DFT results

crystal & system & theory & mean bond length from Ge to the ligand's phenolic O [Å] & average Ge–O distance to the coordinated water molecules [angstrom] & number of solute–H···OH₂ hydrogen bonds to the outer waters & no. of H-bonds accepted from outer H₂O \\
\hline
[Ge(C$_{6}$H$_{4}$O$_{2}$)$_{2}$(H$_{2}$O)$_{2}$] (solvent: water) & octahedral, singlet, ligand bound by 4 phenolic O; ligand, in any protonation state: catecholate & B3LYP-D4/C-PCM with 12 explicit outer waters & 1.881 & 1.978 & 4 & 4 \\